Simulation summary

triclinic C14H26CdN2O12 (P-1); r²SCAN+rVV10 shifted to the HSE06 gap; refractive index at 589 nm (at 20° from a): 1.49; refractive index at 589 nm (at 23° from b): 1.75; refractive index at 589 nm (at 31° from c): 1.87
tetragonal Ag2NaPSe4 (I-42m); r²SCAN+rVV10; formation energy: -0.37 eV per atom
monoclinic GaCuCa2 (P21/m); r²SCAN; unscreened plasma energy of free electrons: 3.79 eV; least unscreened plasma energy over polarisations: 2.08 eV; lowest plasmon: 11.11 eV; plasmonic quality −ε1/ε2 at 633 nm: 0.85; sunlight absorbed by an opaque piece: 33 %; daylight through a 10 nm film: 44 %
monoclinic Bi4Mg2ScBa2 (C2/m); r²SCAN+rVV10; bulk modulus: 38 GPa